DFT results

When BaSr3Hf4O12 [Amm2, No. 38] is calculated with DFT-PBEsol (remark: doubtful), the harmonic mean of the directional hole effective masses is 1.998 m0.
When R-niobium pentoxide is calculated with DFT (r2SCAN), the harmonic mean of the directional hole effective masses is 1.917 m0.